| Compound | Symmetry | Case | Functional | Calculated band gap [eV] |
|---|---|---|---|---|
| intermetallic Co2Pd | #189 | - | HSEsol | 0.00 |
| La2Ni2AsP | #187 | (11-20) surface, 4.1 Å film | GAM | 0.25 |